Calculated properties

We ran r2SCAN+rVV10 on the ligand transfer O* + Hacac → O-H* + acac*, which hands acac to a top Ti atom (originally bonded to 5 O) on clean (101) surface of anatase TiO₂ (1.55 nm² slab cell) and found that its length of the new O-Ti bond in the product is 2.00 Å and its length of the new H-O bond in the product is 0.97 Å.